Calculated properties

nickel germanide (Ni3Ge2) (No. 187) by PBEsol -> mass per unit volume 8.43 g cm⁻³, energy above the convex hull of competing phases 53 meV atom⁻¹, DOS(EF) 0.45 per eV per atom
CuRuO2 (P21/m) by r2SCAN+U -> mass per unit volume 7.18 g cm⁻³, energy above the convex hull of competing phases 112 meV atom⁻¹
MgAg2GeS4 (No. 121) by r2SCAN -> mass per unit volume 4.09 g cm⁻³, energy above the convex hull of competing phases 23 meV atom⁻¹, cohesive energy Ec 3.53 eV/atom
Mg2In4Se3S5 (Cm) by r2SCAN+rVV10 -> mass per unit volume 4.62 g cm⁻³, energy above the convex hull of competing phases 18 meV atom⁻¹, cohesive energy Ec 3.69 eV/atom
TlSbP2S6 (P21) by r2SCAN -> mass per unit volume 3.78 g cm⁻³, energy above the convex hull of competing phases -15 meV atom⁻¹, cohesive energy Ec 3.30 eV/atom
aluminum molybdenum oxide (Al2MoO6) (No. 136) by r2SCAN+U -> mass per unit volume 4.73 g cm⁻³, energy above the convex hull of competing phases 51 meV atom⁻¹
kyawthuite (bismuth antimonate) by r2SCAN+rVV10 -> mass per unit volume 8.48 g cm⁻³, energy above the convex hull of competing phases -81 meV atom⁻¹, cohesive energy Ec 4.38 eV/atom
Ta-Tc compound Ta3Tc (No. 123) by r2SCAN -> mass per unit volume 15.70 g cm⁻³, energy above the convex hull of competing phases 17 meV atom⁻¹, cohesive energy Ec 7.85 eV/atom, DOS(EF) 0.56 per eV per atom
Sr-Pt-Au compound Sr2Pt2Au (No. 71) by r2SCAN -> mass per unit volume 10.64 g cm⁻³, energy above the convex hull of competing phases 19 meV atom⁻¹, cohesive energy Ec 4.54 eV/atom, DOS(EF) 0.32 per eV per atom
NbTeS4 (P21/c) by vdW-DF3-opt2 -> mass per unit volume 4.18 g cm⁻³, energy above the convex hull of competing phases 59 meV atom⁻¹, DOS(EF) 0.16 per eV per atom
lutetium scandium telluride (LuScTe2) (No. 164) by r2SCAN+rVV10 -> mass per unit volume 7.50 g cm⁻³, energy above the convex hull of competing phases 4 meV atom⁻¹, cohesive energy Ec 4.80 eV/atom, DOS(EF) 0.62 per eV per atom
GdAu3O6 (C2/m) by r2SCAN -> mass per unit volume 9.84 g cm⁻³, cohesive energy Ec 4.22 eV/atom